Simulation summary

At the DFT (r2SCAN) level, Pd2Sr2Ge in C2/c shows an absorption cross section per unit volume of a small sphere in water from 400 to 700 nm of 27 μm²/μm³ and an absorption cross section per unit volume of a small sphere in water from 700 to 1350 nm of 5.5 μm²/μm³. According to DFT (r2SCAN), Cu5Pd6Ge in Cmmm has an absorption cross section per unit volume of a small sphere in water from 400 to 700 nm of 20 μm²/μm³ and an absorption cross section per unit volume of a small sphere in water from 700 to 1350 nm of 4.5 μm²/μm³. At the DFT (r2SCAN) level, MoSc12C7 in R-3 shows an absorption cross section per unit volume of a small sphere in water from 400 to 700 nm of 20 μm²/μm³ and an absorption cross section per unit volume of a small sphere in water from 700 to 1350 nm of 7.0 μm²/μm³. According to DFT (r2SCAN), Al2Zn4Ag3 in C2/m has an absorption cross section per unit volume of a small sphere in water from 400 to 700 nm of 11 μm²/μm³ and an absorption cross section per unit volume of a small sphere in water from 700 to 1350 nm of 2.0 μm²/μm³. At the DFT (r2SCAN) level, IrSb2 in Pnnm shows an absorption cross section per unit volume of a small sphere in water from 400 to 700 nm of 6.5 μm²/μm³ and an absorption cross section per unit volume of a small sphere in water from 700 to 1350 nm of 4.9 μm²/μm³. At the DFT (r2SCAN) level, AlAu2Sr in Pnma shows an absorption cross section per unit volume of a small sphere in water from 400 to 700 nm of 22 μm²/μm³ and an absorption cross section per unit volume of a small sphere in water from 700 to 1350 nm of 4.5 μm²/μm³. At the r²SCAN+rVV10 level, Y3GeTe2 in Immm shows an absorption cross section per unit volume of a small sphere in water from 400 to 700 nm of 13 μm²/μm³ and an absorption cross section per unit volume of a small sphere in water from 700 to 1350 nm of 9.5 μm²/μm³. According to DFT (r2SCAN), RhLa2Ge in P2_1/m has an absorption cross section per unit volume of a small sphere in water from 400 to 700 nm of 15 μm²/μm³ and an absorption cross section per unit volume of a small sphere in water from 700 to 1350 nm of 5.8 μm²/μm³. At the DFT (r2SCAN) level, Au2PdMg3 in P4/mmm shows an absorption cross section per unit volume of a small sphere in water from 400 to 700 nm of 15 μm²/μm³ and an absorption cross section per unit volume of a small sphere in water from 700 to 1350 nm of 2.2 μm²/μm³. According to DFT (r2SCAN), VCr2B2 in P4/mbm has an absorption cross section per unit volume of a small sphere in water from 400 to 700 nm of 11 μm²/μm³ and an absorption cross section per unit volume of a small sphere in water from 700 to 1350 nm of 4.2 μm²/μm³. At the DFT (r2SCAN) level, ordered Ba0.75Sr0.25B6 in P4/mmm shows an absorption cross section per unit volume of a small sphere in water from 400 to 700 nm of 5.0 μm²/μm³ and an absorption cross section per unit volume of a small sphere in water from 700 to 1350 nm of 0.10 μm²/μm³. According to DFT (r2SCAN), TaZr3Ca4N8 in R-3m has an absorption cross section per unit volume of a small sphere in water from 400 to 700 nm of 3.7 μm²/μm³ and an absorption cross section per unit volume of a small sphere in water from 700 to 1350 nm of 16 μm²/μm³. At the DFT (r2SCAN) level, Sr5Pt2Sn in I4/mcm shows an absorption cross section per unit volume of a small sphere in water from 400 to 700 nm of 24 μm²/μm³ and an absorption cross section per unit volume of a small sphere in water from 700 to 1350 nm of 8.2 μm²/μm³. At the DFT (r2SCAN) level, BaAu3In4 in P4/mmm shows an absorption cross section per unit volume of a small sphere in water from 400 to 700 nm of 19 μm²/μm³ and an absorption cross section per unit volume of a small sphere in water from 700 to 1350 nm of 4.3 μm²/μm³. At the DFT (r2SCAN) level, HfRuGe in P-62m shows an absorption cross section per unit volume of a small sphere in water from 400 to 700 nm of 10 μm²/μm³ and an absorption cross section per unit volume of a small sphere in water from 700 to 1350 nm of 5.1 μm²/μm³. According to DFT (r2SCAN), ZrCoPt2 in P4/mmm has an absorption cross section per unit volume of a small sphere in water from 400 to 700 nm of 8.3 μm²/μm³ and an absorption cross section per unit volume of a small sphere in water from 700 to 1350 nm of 2.5 μm²/μm³. According to DFT (r2SCAN), KB6 in Pm-3m has an absorption cross section per unit volume of a small sphere in water from 400 to 700 nm of 11 μm²/μm³ and an absorption cross section per unit volume of a small sphere in water from 700 to 1350 nm of 39 μm²/μm³. According to DFT (r2SCAN), AlMgLa2N in P4/mmm has an absorption cross section per unit volume of a small sphere in water from 400 to 700 nm of 19 μm²/μm³ and an absorption cross section per unit volume of a small sphere in water from 700 to 1350 nm of 6.3 μm²/μm³. At the DFT (r2SCAN) level, LaCu2Al4Si in Pmm2 shows an absorption cross section per unit volume of a small sphere in water from 400 to 700 nm of 11 μm²/μm³ and an absorption cross section per unit volume of a small sphere in water from 700 to 1350 nm of 4.7 μm²/μm³. At the DFT (r2SCAN) level, InAg3Ca2Ge4 in P-4m2 shows an absorption cross section per unit volume of a small sphere in water from 400 to 700 nm of 16 μm²/μm³ and an absorption cross section per unit volume of a small sphere in water from 700 to 1350 nm of 6.4 μm²/μm³. At the DFT (r2SCAN) level, AlGa2Ni4Zr in R-3m shows an absorption cross section per unit volume of a small sphere in water from 400 to 700 nm of 22 μm²/μm³ and an absorption cross section per unit volume of a small sphere in water from 700 to 1350 nm of 6.3 μm²/μm³. According to DFT (r2SCAN), Co2VTi in P4/mmm has an absorption cross section per unit volume of a small sphere in water from 400 to 700 nm of 7.2 μm²/μm³ and an absorption cross section per unit volume of a small sphere in water from 700 to 1350 nm of 4.3 μm²/μm³. At the DFT (r2SCAN) level, Ba4ScNb3O12 in Im-3m shows an absorption cross section per unit volume of a small sphere in water from 400 to 700 nm of 1.7 μm²/μm³ and an absorption cross section per unit volume of a small sphere in water from 700 to 1350 nm of 27 μm²/μm³. At the DFT (r2SCAN) level, ZnNi6Mo in Pmm2 shows an absorption cross section per unit volume of a small sphere in water from 400 to 700 nm of 10 μm²/μm³ and an absorption cross section per unit volume of a small sphere in water from 700 to 1350 nm of 3.0 μm²/μm³.